Calculated properties

monoclinic NaLa₂TlTe₄ (space group P2/m) by HSE06 → formation energy from the elements -1.5 eV per atom
hexagonal Hf₆ZnBi₂ (space group P6̄2m) by SevenNet-0 (machine-learned potential) → formation energy from the elements -0.2 eV per atom
BiNbO4 (space group C2/c) by SevenNet-l3i5 (machine-learned potential) → formation energy from the elements -2.0 eV per atom
monoclinic SiH₂F₂ (space group C2/c) by mBEEF (remark: doubtful: it includes the strain energy of another functional's geometry) → formation energy from the elements -1.7 eV per atom